compound	case	method	remark	result
WS₂ (monolayer)	one impact of a neutral 5 eV H atom, incident along the normal, on a line that passes 0.49 Å from S at the top and 1.42 Å from W 1.6 Å below the top, slab at 0 K, depths below the host's highest atom, negative above it	r2SCAN molecular dynamics	one trajectory, not a mean	distance from the projectile to its nearest atom (at 0.3 fs) 3.00 Å; distance from the projectile to its nearest atom (at 2.3 fs) 2.38 Å; distance from the projectile to its nearest atom (at 4.3 fs) 1.77 Å; distance from the projectile to its nearest atom (at 6.4 fs) 1.18 Å; distance from the projectile to its nearest atom (at 7.8 fs) 0.99 Å; distance from the projectile to its nearest atom (at 9.2 fs) 1.25 Å
slab model of the antipolar orthorhombic Pbca HfO₂ (211) surface (free-standing, 5 cation layers)	indexed on a 10.0 × 5.2 × 5.0 Å cell, with 4 × (O replaced by NH) on each face per 89 Å² cell	one-shot HSE06 on r2SCAN+rVV10 orbitals and geometries	this method missed its lab check; sensitive to the arrangement of H; the k-mesh can miss a band edge	ionisation energy (from the bulk band edge, mean of both faces) 7.40 eV
hydrogen-terminated silicon (110) with one hydrogen atom on every surface atom	band of the Si-H stretch of SiH bonded to three Si (the lower in wavenumber of 2 such; one mode per cell) at the reacting site after the step Si-H* + SiMe3(NMe2) → Si-SiMe3* + HNMe2, 1.3 nm² cell	r2SCAN+rVV10	not checked against measurements; the product may have lower forms	infrared intensity (per cell, field normal to the surface) 5.7 km/mol
dissociation of adsorbed cyclo[CH(SiCl)CHCHCHCH] into adsorbed cyclo[CH(Si)CHCHCHCH] and adsorbed Cl on the Si-terminated (210) surface of HfSi (cell axes ordered b < c < a)	-	harmonic transition-state theory on r2SCAN+rVV10//rev-vdW-DF2	the same calculation in rev-vdW-DF2 missed its lab check on barriers	log10 of the forward rate constant in s⁻¹ (200 °C) 10.2; log10 of the forward rate constant in s⁻¹ (300 °C) 10.6; log10 of the forward rate constant in s⁻¹ (400 °C) 10.9; log10 of the backward rate constant in s⁻¹ (300 °C, per site at unit coverages) 11.7